Computed values

* layered lithium niobite, (0001) biaxial strain, ε = +1%: PBE ε_zz (z normal to the (0001) plane) -0.308 %
* ZnCdW2O6 (space group R32), (0001) biaxial strain, ε = -3%: PBEsol ε_zz (z normal to the (0001) plane) 6.939 %
* NaNbSe2 (space group P63/mmc), (0001) biaxial strain, ε = -2.4%: PBEsol ε_zz (z normal to the (0001) plane) 1.681 %
* pyrargyrite (silver thioantimonite), (0001) biaxial strain, ε = +2.4%: LDA ε_zz (z normal to the (0001) plane) -4.315 %
* PtBi2 (platinum dibismuthide) (space group P31m), (0001) biaxial strain, ε = -1.5%: r2SCAN ε_zz (z normal to the (0001) plane) 2.136 %
* graphite (carbon) (space group P63/mmc), (0001) biaxial strain, ε = +1%: rev-vdW-DF2 ε_zz (z normal to the (0001) plane) 0.203 %
* Bi4Sb2Te5Se (space group P3m1), +2% biaxial strain in the (0001) plane: PBE+D3(BJ) ε_zz (z normal to the (0001) plane) -2.264 %
* MgCd3Hg3Te7 (space group R3m), (0001) biaxial strain, ε = -1%: PBEsol ε_zz (z normal to the (0001) plane) 0.847 %
* Zr2NCl (space group P-6m2), (0001) biaxial strain, ε = +2.4%: PBE ε_zz (z normal to the (0001) plane) -0.995 %
* YAgO2 (space group P63/mmc), +2.4% biaxial strain in the (0001) plane: PBE ε_zz (z normal to the (0001) plane) -1.391 %
* Pb4SeTe3 (space group R-3m), (0001) biaxial strain, ε = -1.2%: LDA ε_zz (z normal to the (0001) plane) 1.335 %
* InGaAl2N4 (space group P3m1), -1% biaxial strain in the (0001) plane: PBE ε_zz (z normal to the (0001) plane) 0.498 %